Task: estimate the DD-PBE0 on HSE06 geometries result for a tin–carbon defect pair (Sn_{Si}–C_{O}) in quartz (SiO2) (P3221, #154) (charge -1, spin 1/2, about C1 symmetry, nucleus: O with 2 Si at 1.60 to 1.61 Å, 3.22 Å from the atom with the most spin).
Answer: isotropic hyperfine interaction with the oxygen-17 nucleus -4.51 MHz, ¹⁷O anisotropic HFCC A_aniso (A∥ = A_iso + 2A_aniso) -0.98 MHz, CQ(¹⁷O) -5.52 MHz and spin density integrated over the atom's Voronoi cell 0.010 electrons

Q: What does HSE06 give for a hydrogen–hydrogen defect pair (H_{i}–H_{i}) in HfO2 (Pca21, #29) (charge +1, spin 1/2, about C1 symmetry, nucleus: O with 1 H at 1.04 Å and 3 Hf at 2.11 to 2.32 Å, 1.04 Å from the atom with the most spin) (remark: this charge is never the stable one; the electron may be partly the host's own)?
A: The isotropic hyperfine interaction with the oxygen-17 nucleus is -109 MHz, the ¹⁷O anisotropic HFCC A_aniso (A∥ = A_iso + 2A_aniso) is -15.7 MHz, the CQ(¹⁷O) is -5.43 MHz, the electric field gradient asymmetry parameter is 0.27, the spin density integrated over the atom's Voronoi cell is 0.099 electrons and the integrated s spin density inside the atomic PAW sphere is 0.012 electrons.

Q: What does PBEsol on HSE06 geometries give for an aluminum vacancy defect (Vac_{Al}) in theta-Al2O3 (charge +2, spin 3/2, on the Al site with 4 O at a mean 1.77 Å, about C1 symmetry, nucleus: O with 2 Al at 1.90 Å, with the most spin) (remark: a lower, rearranged state exists; the state is in doubt; the ground state is unsure)?
A: The isotropic hyperfine interaction with the oxygen-17 nucleus is -10.0 MHz, the ¹⁷O anisotropic HFCC A_aniso (A∥ = A_iso + 2A_aniso) is -36.8 MHz, the CQ(¹⁷O) is -12.6 MHz and the spin density integrated over the atom's Voronoi cell is 0.789 electrons.